DFT results

Li4AgCuAs2 in R3m, No. 160 by GGA-PBE -> density 4.938 g/cm³, mean distance to the nearest neighbour 2.616 Å, lattice constant a 4.359 Å, lattice constant c 21.39 Å, mean distance from the As site to its 14 nearest neighbours 2.850 Å
AuBiPF in P3m1, No. 156 by PBE+D3(BJ) -> density 8.347 g/cm³, mean distance to the nearest neighbour 2.413 Å, lattice constant a 4.159 Å, lattice constant c 6.055 Å, mean distance from the Bi site to its 4 nearest neighbours 2.472 Å
SnO2 in P41212, No. 92, pressure: 6 GPa by GGA-PBE -> density 6.834 g/cm³, mean distance to the nearest neighbour 2.062 Å, shortest distance from Sn to another atom 2.062 Å; vs measured: SnO2 (phase not stated) at ambient pressure: density = 6950 kg/m³ (tetragonal)
Cr3GaO in Pm-3m by GGA-PBEsol -> density 7.407 g/cm³, mean distance to the nearest neighbour 2.049 Å, lattice constant a 3.784 Å, mean distance from the O site to its 6 nearest neighbours 1.892 Å
2H-WSe2 by rev-vdW-DF2 -> density 9.171 g/cm³, mean distance to the nearest neighbour 2.546 Å, lattice constant a 3.303 Å, lattice constant c 13.10 Å, mean distance from the Se site to its 3 nearest neighbours 2.546 Å; vs measured: density = 9 g/cm³ (hexagonal), a = 3.282, c = 12.937 Å (2H)
HfSe2 in P21/c by GGA-PBEsol -> density 8.335 g/cm³, mean distance to the nearest neighbour 2.645 Å, lattice constant a 6.241 Å, lattice constant b 6.648 Å, lattice constant c 6.525 Å, β of the conventional cell 97.98 °; vs measured: HfSe2 (P-3m1): density = 7.46 g/cm³
TiTaPt2Si4 in P2/m, No. 10 by GGA-PBE -> density 9.947 g/cm³, mean distance to the nearest neighbour 2.538 Å, lattice constant a 4.852 Å, lattice constant b 3.501 Å, lattice constant c 7.186 Å, β of the conventional cell 90.03 °
Hf2TiSiO8 in I-4m2, No. 119 by GGA-PBE -> density 6.661 g/cm³, mean distance to the nearest neighbour 1.792 Å, lattice constant a 6.714 Å, lattice constant c 6.203 Å, mean distance from the Ti site to its 4 nearest neighbours 1.800 Å
GeY2Te4 in I-4m2, No. 119 by r²SCAN -> density 5.547 g/cm³, mean distance to the nearest neighbour 3.040 Å, lattice constant a 6.131 Å, lattice constant c 12.12 Å, mean distance from the Y site to its 6 nearest neighbours 3.063 Å
Ga2NP in P3m1, No. 156 by r²SCAN -> density 4.898 g/cm³, mean distance to the nearest neighbour 2.070 Å, lattice constant a 3.517 Å, lattice constant c 5.838 Å, mean distance from the Ga site to its first shell of neighbours 2.068 Å
ScYO3 in R3c by GGA-PBEsol -> density 4.767 g/cm³, mean distance to the nearest neighbour 2.092 Å, lattice constant a 5.541 Å, lattice constant c 14.30 Å, mean distance from the Y site to its 6 nearest neighbours 2.283 Å; vs measured: ScYO3 (perovskite, Pnma): density = 4.931 g/cm³ (from unit-cell volume)
ScInBN3 in P-3m1, No. 164 by GGA-PBE -> density 5.895 g/cm³, mean distance to the nearest neighbour 2.111 Å, lattice constant a 3.047 Å, lattice constant c 14.89 Å, mean distance from the B site to its 6 nearest neighbours 1.993 Å